First-principles data

According to HSE06@PBE, a two-dimensional structure of lead chloride (in the unit cell of PbBr2) has an ionization potential of 7.87 eV. At the vdW-DF-C09 level, CdCl2-type NiCl2 [R-3m] (-3% biaxial strain in the (0001) plane) shows a net magnetic moment μ of 0.67 μ_B/atom.